We ran r2SCAN with HSE06 band edges on a Si interstitial defect in ordered Sc0.125Al0.875N (Cm) (ordered alloy, under the most favorable growth conditions for the defect, Δμ_Si = 0 eV relative to the elemental phase) (remark: a lower state may be missing; not checked against measurements) and found that its ΔEf(q = 0) with the Fermi energy at the VBM is 7.60 eV.
We ran r2SCAN with HSE06 band edges on a Ga substitutional on Ca in fluorite CaF2 (dopant-favourable growth limit, (Δμ_Ga, Δμ_Ca) = (0, -4.95) eV with respect to the elements) (remark: an unsure finite-size correction; not checked against measurements) and found that its ΔEf(q = -3) with the Fermi energy at the VBM is 25.88 eV.
We ran r2SCAN with HSE06 band edges on a Re substitutional on Ti in rutile (TiO2) (dopant-favourable growth limit, (Δμ_Re, Δμ_Ti) = (0, -5.03) eV with respect to the elements) (remark: not checked against measurements) and found that its ΔEf(q = +3) with the Fermi energy at the VBM is -6.37 eV, its ΔEf(q = +2) with the Fermi energy at the VBM is -4.45 eV, its ΔEf(q = +1) with the Fermi energy at the VBM is -2.25 eV, its ΔEf(q = 0) with the Fermi energy at the VBM is -0.01 eV, its ΔEf(q = -1) with the Fermi energy at the VBM is 2.90 eV and its defect formation energy E^f for a mid-gap Fermi level is -1.30 eV.
We ran r2SCAN with HSE06 band edges + a polaron self-interaction correction on a K substitutional on Mg in ordered Mg0.25Zn0.75Se (P-43m) (ordered alloy, under the most favorable growth conditions for the defect, Δμ_K = -2.18 eV and Δμ_Mg = -2.81 eV relative to the elemental phases) (remark: not converged with the cell's size; not checked against measurements) and found that its ΔEf(q = 0) with the Fermi energy at the VBM is 2.28 eV.
We ran r2SCAN with HSE06 band edges on an Ir substitutional on Zn in ordered ZnSe0.25S0.75 (P-43m) (ordered alloy, under the most favorable growth conditions for the defect, Δμ_Ir = 0 eV and Δμ_Zn = -1.08 eV relative to the elemental phases) (remark: not checked against measurements) and found that its ΔEf(q = +2) with the Fermi energy at the VBM is 1.08 eV, its ΔEf(q = +1) with the Fermi energy at the VBM is 1.53 eV, its ΔEf(q = 0) with the Fermi energy at the VBM is 2.54 eV, its ΔEf(q = -1) with the Fermi energy at the VBM is 4.87 eV, its ΔEf(q = -2) with the Fermi energy at the VBM is 7.72 eV and its ΔEf(q = -3) with the Fermi energy at the VBM is 11.24 eV.
When a Si substitutional on Se in ordered GeSe0.25S0.75 (P-1) (atomically ordered alloy, each species in equilibrium with its pure elemental phase) is calculated with DFT-HSE06 (remark: not checked against measurements), the ΔEf(q = -2) with the Fermi energy at the VBM is 3.94 eV.
We ran r2SCAN with HSE06 band edges on a Mo substitutional on Al in rhombohedral AlLaO3 (R-3c) (dopant-favourable growth limit, (Δμ_Mo, Δμ_Al) = (0, -3.65) eV with respect to the elements) (remark: not checked against measurements) and found that its ΔEf(q = +3) with the Fermi energy at the VBM is -7.21 eV, its ΔEf(q = +2) with the Fermi energy at the VBM is -4.86 eV, its ΔEf(q = +1) with the Fermi energy at the VBM is -2.01 eV, its ΔEf(q = 0) with the Fermi energy at the VBM is 1.38 eV, its ΔEf(q = -1) with the Fermi energy at the VBM is 6.56 eV and its defect formation energy E^f for a mid-gap Fermi level is 0.46 eV.
When a B substitutional on Si in zircon (ZrSiO4) (at chemical potentials of 0 eV (B) and 0 eV (Si) with respect to the elemental reference phases) is calculated with r2SCAN with HSE06 band edges + a polaron self-interaction correction (remark: not checked against measurements), the ΔEf(q = 0) with the Fermi energy at the VBM is 4.16 eV.
We ran r2SCAN with HSE06 band edges on a Fe substitutional on Al in ordered In0.5Al0.5P (P-4m2) (dopant-favourable growth limit, (Δμ_Fe, Δμ_Al) = (-0.14, -0.74) eV with respect to the elements) (remark: not converged with the cell's size; not checked against measurements) and found that its ΔEf(q = +1) with the Fermi energy at the VBM is 1.45 eV.
We ran r2SCAN with HSE06 band edges on a K substitutional on Al in Al5Y3O12 garnet (site 16a, first shell 6 × O at 1.92 Å on average, in the dopant's best-case growth limit, with K at -2.2 eV and Al at -6.85 eV versus their elemental reference phases) (remark: a lower state may be missing; not converged with the cell's size; not checked against measurements) and found that its ΔEf(q = -2) with the Fermi energy at the VBM is 10.05 eV and its defect formation energy E^f for a mid-gap Fermi level is 3.79 eV.
We ran r2SCAN with HSE06 band edges on Bi on Al's site in Ga3AlP4 (P-43m) (an ordered alloy, in the growth that favours it most, with chemical potentials relative to the elements of 0 eV for Bi and -1.49 eV for Al) (remark: the defect may not keep this charge in a larger cell; not checked against measurements) and found that its ΔEf(q = -1) with the Fermi energy at the VBM is 4.76 eV.
When a Pt substitutional on Ge in α-quartz GeO2 (dopant-favourable growth limit, (Δμ_Pt, Δμ_Ge) = (0, -3.08) eV with respect to the elements) is calculated with r2SCAN with HSE06 band edges (remark: not converged with the cell's size; the defect may not keep this charge in a larger cell; an unsure finite-size correction; not checked against measurements), the ΔEf(q = +4) with the Fermi energy at the VBM is 0.43 eV.
When a Cu substitutional on La in hexagonal La2O3 (dopant-favourable growth limit, (Δμ_Cu, Δμ_La) = (-0.62, -7.53) eV with respect to the elements) is calculated with r2SCAN with HSE06 band edges (remark: not checked against measurements), the ΔEf(q = +3) with the Fermi energy at the VBM is -1.28 eV, the ΔEf(q = +2) with the Fermi energy at the VBM is -0.49 eV, the ΔEf(q = +1) with the Fermi energy at the VBM is 1.05 eV, the ΔEf(q = 0) with the Fermi energy at the VBM is 1.74 eV, the ΔEf(q = -1) with the Fermi energy at the VBM is 3.62 eV and the ΔEf(q = -2) with the Fermi energy at the VBM is 6.07 eV.
We ran r2SCAN+rVV10 with HSE06 band edges on a Bi substitutional on Ge in α-GeSe (Pnma) (dopant-favourable growth limit, (Δμ_Bi, Δμ_Ge) = (-0.42, 0) eV with respect to the elements) (remark: the defect may not keep this charge in a larger cell; not checked against measurements) and found that its ΔEf(q = -2) with the Fermi energy at the VBM is 3.92 eV.
We ran r2SCAN with HSE06 band edges on a Mn interstitial defect in ordered Ga0.875Al0.125As (F-43m) (ordered alloy, under the most favorable growth conditions for the defect, Δμ_Mn = -0.37 eV relative to the elemental phase) (remark: a lower state may be missing; not checked against measurements) and found that its ΔEf(q = +2) with the Fermi energy at the VBM is 0.51 eV, its ΔEf(q = +1) with the Fermi energy at the VBM is 1.45 eV and its defect formation energy E^f for a mid-gap Fermi level is 1.99 eV.
We ran DFT-HSE06 on a Mo substitutional on Ge in cristobalite-like GeSe2 (I-42d) (Δμi = 0 for all elements, relative to the elemental phases) (remark: a hybrid suits this metal reservoir poorly; not checked against measurements) and found that its ΔEf(q = +1) with the Fermi energy at the VBM is 0.04 eV.